Simulation summary

formula  case  theory  remark  result
amorphous SiO2 with 4.1 OH per nm²  reaction O-H* + Hf(OtBu)4 → O-Hf(OtBu)3* + tBuOH (Hf(OtBu)4 = tetrakis(tert-butoxo)hafnium) at a full inhibitor layer of (dimethylamino)trimethylsilane (bound by SiMe3(NMe2) + H* → SiC3H9* + C2H7N; 2.8 per nm²), 1.45 nm² cell, gas at 10 Pa  transition-state theory on ωB97M-V//r²SCAN+rVV10  not checked against measurements; from a constrained structure, not a true saddle; one patch of a glass that a learned potential made; the slab has a lower form; with estimated vibrations  log10 of the site-normalised net rate (s⁻¹) at 150 °C, parallel reactions not considered -19.9; log10 of the site-normalised net rate (s⁻¹) at 250 °C, parallel reactions not considered -17.7; log10 of the site-normalised net rate (s⁻¹) at 350 °C, parallel reactions not considered -16.2
InGaZnO4 (amorphous, low density, 5.53 g/cm³)  O atom (bonded to 1 In, 2 Ga and 1 Zn; 3.70 Å from the defect) at interstitial H (charge +1; as a hydroxyl; nearest metals In at 2.6 Å, In at 2.6 Å, In at 2.7 Å, Ga at 2.8 Å and Ga at 2.8 Å)  LAK on r²SCAN geometries  such values missed their lab check; a learned potential made the glass; includes a lasting rearrangement of the glass  ¹⁷O NMR quadrupolar coupling parameter C_Q -2.39 MHz
vacant Ru site on the Al/Ru-terminated (110) facet of Ru2Al3 (structure type Os2Al3)  bulk-terminated surface  PBEsol + transition-state theory with r²SCAN vibrations  the same calculation in r2SCAN missed its lab check on pure metals' adatoms; a lower path may exist; this ideal face wouldn't be stable in equilibrium; uses lower magnetic states in which it wasn't relaxed  base-10 logarithm of the defect diffusion coefficient (cm²/s) across [-110] at 300 °C -24.0; log₁₀ δD (surface mass transport, cm³/s, 100 °C, across [-110], stoichiometric) -50.8; log₁₀ δD (surface mass transport, cm³/s, 300 °C, across [-110], stoichiometric) -36.0; log₁₀ δD (surface mass transport, cm³/s, 400 °C, across [-110], stoichiometric) -32.0
Σ89 (994)[1-10] symmetric tilt grain boundary in bcc W  -  PBEsol+SOC + Landauer transport  the same calculation in r2SCAN missed its lab check  specific resistance (resistance × area) 1.47 fΩ m²; R̄ 53.3 %; area-normalized Landauer conductance 0.3633 ×10¹⁵ S/m²